1. Rh6Ga5Sn [Cmmm]: r2SCAN meta-GGA interband contribution to ε2 at 0.5 eV 26, interband contribution to ε2 at 0.75 eV 13, interband contribution to ε2 at 1 eV 16, interband contribution to ε2 at 1.25 eV 17, interband contribution to ε2 at 1.5 eV 14, interband contribution to ε2 at 2 eV 14
2. MnPtO4 [I41md]: HSE06 hybrid DFT magnitude of the largest Mn magnetic moment within atomic spheres 2.58 μ_B